Formula & Symmetry & Case & Method & Remark & Initial-state part of the Be 1s shift (relative to Be on Si's site at charge -2) [eV] & Final-state (screening) part of the Be 1s shift (relative to Be on Si's site at charge -2) [eV] \\
\hline
4H-silicon carbide & P6$_3$mc & substitutional beryllium on the silicon site paired with fluorine at an interstitial site, 4H polytype, charge -1, on the Si site with 4 C at 1.89 to 1.90 Å, atom: Be with 1 F at 1.54 Å and 3 C at 1.80 to 1.87 Å, part of the defect & r2SCAN ΔSCF & such values missed their lab check, which had only other elements; functionals differ on Be's initial-state shifts & 0.75 & 0.33 \\